Simulation summary

PBEsol gives the (100) surface of VAu3 [P4/nmm] (9.3 Å film) a surface energy γ of 1.38 J/m2.
PBEsol gives BaLaTe2 (10-10) [R-3m, rhombohedral] (8.0 Å thick film) a surface energy γ of 0.82 J/m2.
r²SCAN predicts that Hf5Zn (010) [Cmmm, orthorhombic] (6.5 Å thick film) has a surface energy γ of 2.18 J/m2.
PBEsol predicts that C14 MgIr2 (10-10) (8.9 Å thick film) has a surface energy γ of 2.02 J/m2.
SCAN gives Cs2In2As2O (110) [C2/m, monoclinic] (12.1 Å thick film) (remark: doubtful: it includes the strain energy of another functional's geometry) a surface energy γ of 0.43 J/m2.
r²SCAN gives TiRhZn (11-20) [P-3m1, trigonal] (6.5 Å thick film) a surface energy γ of 1.77 J/m2.
LDA predicts that Cu2HgGeS2Se2 (110) [Fmm2, orthorhombic] (8.4 Å thick film) (remark: doubtful: it includes the strain energy of another functional's geometry) has a surface energy γ of 0.72 J/m2.
PBEsol gives SbAs2Se6 (110) [C2/c, monoclinic] (15.8 Å thick film) a surface energy γ of 0.22 J/m2.
PBEsol gives Sr3Ti2O6 (101) [I4/mmm, tetragonal] (7.6 Å thick film) a surface energy γ of 0.99 J/m2.
r²SCAN predicts that Cd5S3Se2 (100) [Immm, orthorhombic] (5.8 Å thick film) has a surface energy γ of 0.82 J/m2.
HSE06 predicts that the (100) surface of RbAgO2 [Cmcm] (9.3 Å film) has a surface energy γ of 0.18 J/m2.
r²SCAN+rVV10 gives ZrCoGe (100) [P4/nmm, tetragonal] (13.3 Å thick film) (remark: doubtful: it includes the strain energy of another functional's geometry) a surface energy γ of 2.37 J/m2.
PET-OMAD-S (machine-learned potential) gives the (001) surface of Ti5VRh6 [Immm] (6.0 Å film) a surface energy γ of 2.22 J/m2.
r²SCAN predicts that MgSc5Ir4 (110) [P4/mmm, tetragonal] (8.9 Å thick film) has a surface energy γ of 1.70 J/m2.
HSE06 predicts that KTcO3 (001) [P2_1/m, monoclinic] (6.5 Å thick film) (remark: doubtful: it includes the strain energy of another functional's geometry) has a surface energy γ of 0.13 J/m2.
CHGNet 0.3.0 (machine-learned potential) predicts that Ba2Fe2OSe2F2 (100) [I4/mmm, tetragonal] (6.2 Å thick film) has a surface energy γ of 0.43 J/m2.